Computed values

crystal  system  method  remark  result
gas-phase ion-pair formation e⁻ + Ga(allyl)Me2 → Ga(allyl)Me⁺ + CH3⁻ + e⁻  -  r2SCAN-D4//ωB97X-D3(BJ)  not checked against measurements  reaction threshold energy from thermochemistry at 0 K 9.08 eV
conversion of [MoO2(OH)2(H2O)] to [MoO2(H3SiO4)(OH)(H2O)2] by uptake of one H4SiO4 molecule in water  ligand, in any protonation state: silicate  r2SCAN-D4/SMD//B3LYP-D4 with 12 explicit outer waters  not checked against measurements, and ωB97M-V/SMD's mean absolute error on binding constants is 1.8 log units  common logarithm of the reaction equilibrium constant at 25 °C 2.4